Simulation summary

ZrO<sub>2</sub> (polar orthorhombic Pca2₁) doped with Ga on 6.25% of the cation sublattice and charge-balanced by vacancies on 1.56% of O sites, (001) film, -1% epitaxial strain, one Zr<sub>30</sub>Ga<sub>2</sub>O<sub>63</sub> SQS supercell
functional: r²SCAN+rVV10
average length of bonds to Ga: 1.963 Å

the 180° domain wall on (10-10) in wurtzite Ga0.833La0.167N, the zigzag inversion boundary IDB*, one random arrangement of 216 sites
functional: r²SCAN+rVV10
d<sub>mean</sub>(Ga) inside a domain: 1.972 Å
d<sub>mean</sub>(La) inside a domain: 2.383 Å
mean bond length d<sub>av</sub> of Ga in the domain-wall layer: 1.965 Å
mean bond length d<sub>av</sub> of La in the domain-wall layer: 2.390 Å